## cubic Cd₆PtO₈ (No. 225)
HSE06 hybrid DFT results
volume: 13.5 Å³/atom

## cubic Na₃PS₄ (No. 217)
GGA-PBEsol results
net magnetic moment: 0.00 μB/atom

## hexagonal Zr₅Si₃C (No. 193)
r2SCAN meta-GGA results
formation energy: -0.93 eV/atom

## triclinic As₈O₁₁ (No. 1)
r2SCAN meta-GGA results
density: 3.90 g/cm³
cohesive energy: 4.03 eV/atom

## rhombohedral KSnF₃ (No. 161)
HSE06 hybrid DFT results
computed band gap: 5.07 eV

## monoclinic K₂YScO₄ (No. 12)
r2SCANh results
volume: 14.8 Å³/atom

## tetragonal NaTlF₄ (No. 141)
r2SCAN meta-GGA results
formation energy: -2.38 eV/atom

## tetragonal Pd₂AgH₂ (No. 139)
r2SCAN meta-GGA results
volume: 10.5 Å³/atom